{"compound": "CdGe₂Tm₂ (301) surface", "space_group": "P4/mbm", "method": "r2SCAN", "surface energy σ [J/m^2]": 1.22}
{"compound": "Ga₇PdPr₂ (100) surface", "space_group": "P4̄m2", "method": "PBEsol", "surface energy σ [J/m^2]": 1.05}
{"compound": "CaH₂O₇P₂ (112) surface", "space_group": "C2/c", "method": "r2SCAN+rVV10", "surface energy σ [J/m^2]": 0.56}
{"compound": "BaPbHf2O6", "space_group": "R3", "system": "(01-15) surface", "method": "r2SCAN", "surface energy σ [J/m^2]": 1.26}